Calculated properties

SevenNet-0 (machine-learned potential) run on Pd6In2SnSb [P-6m2] finished: formation energy per atom = -0.48 eV atom⁻¹
HSE06 run on Pd4Ni3La2 [Fmmm, no. 69] (remark: doubtful: it includes the strain energy of another functional's geometry) finished: formation energy per atom = -0.58 eV atom⁻¹
PBEsol run on Ni3Ag [Pmm2] finished: formation energy per atom = 0.25 eV atom⁻¹
SevenNet-l3i5 (machine-learned potential) run on Sr4Cr2C [I41/amd] (remark: not the ground state) finished: formation energy per atom = 0.67 eV atom⁻¹
SevenNet-0 (machine-learned potential) run on CaPb2S3 [P-3m1] finished: formation energy per atom = -1.06 eV atom⁻¹
r2SCAN run on Mo2Sr3Se7 [I4/mmm, no. 139] finished: formation energy per atom = -1.16 eV atom⁻¹
PBEsol run on Cd3Sn2Se2Te3 [Imm2, no. 44] finished: formation energy per atom = -0.34 eV atom⁻¹
PBEsol run on Ti2Al3Ta2 [R-3m, no. 166] finished: formation energy per atom = -0.09 eV atom⁻¹